r2SCAN meta-GGA predicts that Al7Fe6 (R-3m) has a spin polarisation of the current, negative for the minority spin of 0.00 %, a lowest plasma frequency of any direction of 0.93 eV, a highest plasma frequency of any direction of 1.00 eV, a resistivity times mean free path of 78.6 10⁻¹⁶ Ω m², a resistivity times mean free path, along the best axis of 74.3 10⁻¹⁶ Ω m² and a resistivity times mean free path, along the worst axis of 88.8 10⁻¹⁶ Ω m². r2SCAN meta-GGA predicts that AlMnZr (Cmcm) has a spin polarisation of the current, negative for the minority spin of -20 %, a lowest plasma frequency of any direction of 2.52 eV, a highest plasma frequency of any direction of 2.73 eV, a resistivity times mean free path of 18.9 10⁻¹⁶ Ω m², a resistivity times mean free path, along the best axis of 17.9 10⁻¹⁶ Ω m² and a resistivity times mean free path, along the worst axis of 19.5 10⁻¹⁶ Ω m². r2SCAN meta-GGA predicts that ReCo3Al4 (R-3m) has a spin polarisation of the current, negative for the minority spin of 0.00 %, a lowest plasma frequency of any direction of 3.84 eV, a highest plasma frequency of any direction of 4.56 eV, a resistivity times mean free path of 12.3 10⁻¹⁶ Ω m², a resistivity times mean free path, along the best axis of 11.1 10⁻¹⁶ Ω m² and a resistivity times mean free path, along the worst axis of 15.7 10⁻¹⁶ Ω m². r2SCAN meta-GGA predicts that HfIr3 (Pm-3m) has a spin polarisation of the current, negative for the minority spin of 0.00 %, a lowest plasma frequency of any direction of 5.95 eV, a highest plasma frequency of any direction of 5.95 eV, a resistivity times mean free path of 8.4 10⁻¹⁶ Ω m², a resistivity times mean free path, along the best axis of 8.4 10⁻¹⁶ Ω m² and a resistivity times mean free path, along the worst axis of 8.4 10⁻¹⁶ Ω m². r2SCAN meta-GGA predicts that Ru5Si (P-62m) has a spin polarisation of the current, negative for the minority spin of 0.00 %, a lowest plasma frequency of any direction of 4.05 eV, a highest plasma frequency of any direction of 4.37 eV, a resistivity times mean free path of 9.3 10⁻¹⁶ Ω m², a resistivity times mean free path, along the best axis of 8.4 10⁻¹⁶ Ω m² and a resistivity times mean free path, along the worst axis of 9.9 10⁻¹⁶ Ω m². r2SCAN meta-GGA gives Al8ScLu3 (R3m) a spin polarisation of the current, negative for the minority spin of 0.00 %, a lowest plasma frequency of any direction of 3.99 eV, a highest plasma frequency of any direction of 4.13 eV, a resistivity times mean free path of 14.8 10⁻¹⁶ Ω m², a resistivity times mean free path, along the best axis of 14.5 10⁻¹⁶ Ω m² and a resistivity times mean free path, along the worst axis of 15.5 10⁻¹⁶ Ω m². r2SCAN meta-GGA predicts that ThCr2Si2-type Co2SrSi2 has a spin polarisation of the current, negative for the minority spin of 0.00 %, a lowest plasma frequency of any direction of 3.37 eV, a highest plasma frequency of any direction of 4.33 eV, a resistivity times mean free path of 19.6 10⁻¹⁶ Ω m², a resistivity times mean free path, along the best axis of 17.1 10⁻¹⁶ Ω m² and a resistivity times mean free path, along the worst axis of 21.1 10⁻¹⁶ Ω m². r2SCAN meta-GGA gives Al4La (I4/mmm) a spin polarisation of the current, negative for the minority spin of 0.00 %, a lowest plasma frequency of any direction of 4.89 eV, a highest plasma frequency of any direction of 5.29 eV, a resistivity times mean free path of 13.6 10⁻¹⁶ Ω m², a resistivity times mean free path, along the best axis of 11.3 10⁻¹⁶ Ω m² and a resistivity times mean free path, along the worst axis of 15.2 10⁻¹⁶ Ω m². r2SCAN meta-GGA gives hexagonal Laves phase Be2Mo a spin polarisation of the current, negative for the minority spin of 0.00 %, a lowest plasma frequency of any direction of 3.37 eV, a highest plasma frequency of any direction of 4.51 eV, a resistivity times mean free path of 15.5 10⁻¹⁶ Ω m², a resistivity times mean free path, along the best axis of 11.4 10⁻¹⁶ Ω m² and a resistivity times mean free path, along the worst axis of 18.8 10⁻¹⁶ Ω m². r2SCAN meta-GGA gives MnNi (Imma) a spin polarisation of the current, negative for the minority spin of 0.00 %, a lowest plasma frequency of any direction of 1.27 eV, a highest plasma frequency of any direction of 3.17 eV, a resistivity times mean free path of 25.4 10⁻¹⁶ Ω m², a resistivity times mean free path, along the best axis of 16.8 10⁻¹⁶ Ω m² and a resistivity times mean free path, along the worst axis of 68.6 10⁻¹⁶ Ω m². r2SCAN meta-GGA gives B2 CoZr (Pm-3m) a spin polarisation of the current, negative for the minority spin of 44 %, a lowest plasma frequency of any direction of 5.11 eV, a highest plasma frequency of any direction of 5.11 eV, a resistivity times mean free path of 10.9 10⁻¹⁶ Ω m², a resistivity times mean free path, along the best axis of 10.9 10⁻¹⁶ Ω m² and a resistivity times mean free path, along the worst axis of 10.9 10⁻¹⁶ Ω m². r2SCAN meta-GGA predicts that YCo2Si2 (I4/mmm) has a spin polarisation of the current, negative for the minority spin of 0.00 %, a lowest plasma frequency of any direction of 3.47 eV, a highest plasma frequency of any direction of 5.08 eV, a resistivity times mean free path of 14.9 10⁻¹⁶ Ω m², a resistivity times mean free path, along the best axis of 10.8 10⁻¹⁶ Ω m² and a resistivity times mean free path, along the worst axis of 18.3 10⁻¹⁶ Ω m². r2SCAN meta-GGA predicts that Ir2MnTa (P4/mmm) has a spin polarisation of the current, negative for the minority spin of 0.00 %, a lowest plasma frequency of any direction of 5.07 eV, a highest plasma frequency of any direction of 5.34 eV, a resistivity times mean free path of 9.6 10⁻¹⁶ Ω m², a resistivity times mean free path, along the best axis of 9.6 10⁻¹⁶ Ω m² and a resistivity times mean free path, along the worst axis of 9.6 10⁻¹⁶ Ω m². r2SCAN meta-GGA predicts that GaVRu2 (Fm-3m) has a spin polarisation of the current, negative for the minority spin of 0.00 %, a lowest plasma frequency of any direction of 2.13 eV, a highest plasma frequency of any direction of 2.13 eV, a resistivity times mean free path of 46.0 10⁻¹⁶ Ω m², a resistivity times mean free path, along the best axis of 46.0 10⁻¹⁶ Ω m² and a resistivity times mean free path, along the worst axis of 46.0 10⁻¹⁶ Ω m². r2SCAN meta-GGA predicts that NbNi (R-3m) has a spin polarisation of the current, negative for the minority spin of 16 %, a lowest plasma frequency of any direction of 1.79 eV, a highest plasma frequency of any direction of 2.18 eV, a resistivity times mean free path of 21.0 10⁻¹⁶ Ω m², a resistivity times mean free path, along the best axis of 18.9 10⁻¹⁶ Ω m² and a resistivity times mean free path, along the worst axis of 26.7 10⁻¹⁶ Ω m². r2SCAN meta-GGA predicts that Al2VTi (I4/mmm) has a spin polarisation of the current, negative for the minority spin of 6 %, a lowest plasma frequency of any direction of 3.71 eV, a highest plasma frequency of any direction of 3.84 eV, a resistivity times mean free path of 16.0 10⁻¹⁶ Ω m², a resistivity times mean free path, along the best axis of 15.5 10⁻¹⁶ Ω m² and a resistivity times mean free path, along the worst axis of 16.3 10⁻¹⁶ Ω m². r2SCAN meta-GGA gives TaNi5 (Cmmm) a spin polarisation of the current, negative for the minority spin of 0.00 %, a lowest plasma frequency of any direction of 2.90 eV, a highest plasma frequency of any direction of 3.88 eV, a resistivity times mean free path of 12.7 10⁻¹⁶ Ω m², a resistivity times mean free path, along the best axis of 10.5 10⁻¹⁶ Ω m² and a resistivity times mean free path, along the worst axis of 18.8 10⁻¹⁶ Ω m². r2SCAN meta-GGA predicts that CoY (Pm-3m) has a spin polarisation of the current, negative for the minority spin of 0.00 %, a lowest plasma frequency of any direction of 3.31 eV, a highest plasma frequency of any direction of 3.31 eV, a resistivity times mean free path of 21.4 10⁻¹⁶ Ω m², a resistivity times mean free path, along the best axis of 21.4 10⁻¹⁶ Ω m² and a resistivity times mean free path, along the worst axis of 21.4 10⁻¹⁶ Ω m². r2SCAN meta-GGA predicts that B2 ScIr (Pm-3m) has a spin polarisation of the current, negative for the minority spin of 0.00 %, a lowest plasma frequency of any direction of 3.57 eV, a highest plasma frequency of any direction of 3.57 eV, a resistivity times mean free path of 29.4 10⁻¹⁶ Ω m², a resistivity times mean free path, along the best axis of 29.4 10⁻¹⁶ Ω m² and a resistivity times mean free path, along the worst axis of 29.4 10⁻¹⁶ Ω m². r2SCAN meta-GGA gives Ru5ZnAl7 (P-1) a spin polarisation of the current, negative for the minority spin of 0.00 %, a lowest plasma frequency of any direction of 2.50 eV, a highest plasma frequency of any direction of 3.40 eV, a resistivity times mean free path of 25.3 10⁻¹⁶ Ω m², a resistivity times mean free path, along the best axis of 21.9 10⁻¹⁶ Ω m² and a resistivity times mean free path, along the worst axis of 33.0 10⁻¹⁶ Ω m². r2SCAN meta-GGA predicts that Mo4Si7 (P-4c2) has a spin polarisation of the current, negative for the minority spin of 0.00 %, a lowest plasma frequency of any direction of 1.46 eV, a highest plasma frequency of any direction of 2.45 eV, a resistivity times mean free path of 27.1 10⁻¹⁶ Ω m², a resistivity times mean free path, along the best axis of 20.6 10⁻¹⁶ Ω m² and a resistivity times mean free path, along the worst axis of 72.6 10⁻¹⁶ Ω m². r2SCAN meta-GGA predicts that TiFeOs2Al2 (P-3m1) has a spin polarisation of the current, negative for the minority spin of 0.00 %, a lowest plasma frequency of any direction of 1.78 eV, a highest plasma frequency of any direction of 1.81 eV, a resistivity times mean free path of 38.4 10⁻¹⁶ Ω m², a resistivity times mean free path, along the best axis of 37.6 10⁻¹⁶ Ω m² and a resistivity times mean free path, along the worst axis of 40.1 10⁻¹⁶ Ω m². r2SCAN meta-GGA gives ordered HfGa0.5Al0.5 (I4_1md) a spin polarisation of the current, negative for the minority spin of 0.00 %, a lowest plasma frequency of any direction of 2.43 eV, a highest plasma frequency of any direction of 3.89 eV, a resistivity times mean free path of 18.7 10⁻¹⁶ Ω m², a resistivity times mean free path, along the best axis of 14.9 10⁻¹⁶ Ω m² and a resistivity times mean free path, along the worst axis of 38.9 10⁻¹⁶ Ω m². r2SCAN meta-GGA predicts that Ta3W2Ni4 (P4/mmm) has a spin polarisation of the current, negative for the minority spin of 0.00 %, a lowest plasma frequency of any direction of 1.92 eV, a highest plasma frequency of any direction of 4.46 eV, a resistivity times mean free path of 15.9 10⁻¹⁶ Ω m², a resistivity times mean free path, along the best axis of 11.6 10⁻¹⁶ Ω m² and a resistivity times mean free path, along the worst axis of 61.7 10⁻¹⁶ Ω m².